Computed values

Si0.5Ge0.5(100) with OH and H coadsorbed at the Si and Ge sites, respectively, of every dimer, on alternate sides of the row, surface Ge atom (bonded to H, 2 Ge and Si; 1.5 Å below the surface's top heavy atom) by PBEsol ΔSCF on r2SCAN+rVV10 geometries (remark: one random arrangement of the alloy; a 3p hole stands in for the 3d one) => vacuum-referenced Ge 3d5/2 core-level binding energy calibrated against one experimental peak 33.52 eV, XPS chemical shift of Ge 3d5/2 from the substrate component 0.15 eV
Hf0.5Zr0.5O2:Ca (Pca2₁, 3.12% cation-site substitution, 1.56% of O sites vacant for charge balance), ε_biax = -3%, (001) film, one Zr16Hf15CaO63 SQS, monodomain, axes: 1 long, 3 along P (P = 0 in fluorite) by r2SCAN+rVV10 (remark: not checked against measurements) => e31 -0.21 C/m2, e32 -1.96 C/m2, e15 0.09 C/m2, e24 0.84 C/m2
an isolated pair of neutral Br and Ta atoms, lowest electronic state found, relative to the separate atoms by scalar-relativistic PBE0 (remark: not checked against measurements) => E_int at R = 0.35 Å 8732.0 eV, E_int at R = 0.4 Å 5950.7 eV, E_int at R = 0.45 Å 4192.8 eV, E_int at R = 0.5 Å 3012.8 eV, E_int at R = 0.6 Å 1577.1 eV, E_int at R = 0.7 Å 876.3 eV
the reaction Ru(chd)(CO)2* → Ru(CO)2* + chd* on Ru(0001), chd: 1,3-cyclohexadiene by optB88-vdW//rev-vdW-DF2 (remark: this method puts whole depositions too far uphill) => ΔE_rxn (species adsorbed separately) -0.04 eV